DFT results

Calculations on an MFM capacitor at V = 0 (film: Pca21 HfO2 (001), both electrodes: W (110)) (8 cation planes thick, bcc W strained to fit the film, abrupt single-domain model, polarization counted from cubic fluorite, with 1/2 N added for each outermost cation at its top interface, polarized away from the top interface) with r2SCAN+rVV10 (remark: not checked against measurements) yield a P⊥ (E = 0, mid-film structure, vs. cubic fluorite) of 57.6 μC/cm2, a D at the film center of 58.6 μC/cm2, an out-of-plane strain ε33 at the film's midplane (reference: bulk at the same in-plane lattice) of -0.2 % and a mean out-of-plane polar shift between the cation and anion sublattices in the bulk of 0.29 Å. Calculations on a tetragonal PbZr0.5Ti0.5O3(001) thin film (space group P4mm) with palladium (001) top and bottom electrodes shorted together (16 cation planes thick, ending in (Zr,Ti)O2 below and PbO above, ordered alloy, fcc Pd strained to fit the film, single domain, polarized toward the top interface) with r2SCAN+rVV10 (remark: not checked against measurements) yield an out-of-plane polarization of the mid-film structure, evaluated at zero field of 86.6 μC/cm2, an out-of-plane strain ε33 at the film's midplane (reference: bulk at the same in-plane lattice) of 0.3 % and a mean out-of-plane polar shift between the cation and anion sublattices in the bulk of 0.42 Å. With r2SCAN+rVV10, we obtain for a shorted capacitor of tetragonal (P4mm) BaTiO3 (001) between Ru(0001) electrodes (11 cation planes thick, ending in TiO2, hcp Ru strained to fit the film, abrupt single-domain model) (remark: not checked against measurements; carriers spilled into the film in r2SCAN+rVV10, so barriers and fields reflect a pinned band edge, not the interface) an out-of-plane polarization of the mid-film structure, evaluated at zero field of 16.9 μC/cm2 and a D at the film center of 16.0 μC/cm2.